First-principles data

With scalar-relativistic LDA, we obtain for an isolated neutral Re–Os atom pair (lowest potential curve found, separated-atom asymptote set to zero) (remark: not checked against measurements) an interaction energy (0.45 Å apart) of 7488.0 eV, an interaction energy (0.5 Å apart) of 5262.5 eV, an interaction energy (0.6 Å apart) of 2650.8 eV, an interaction energy (0.7 Å apart) of 1439.7 eV, an interaction energy (0.8 Å apart) of 815.7 eV and an interaction energy (0.9 Å apart) of 473.6 eV.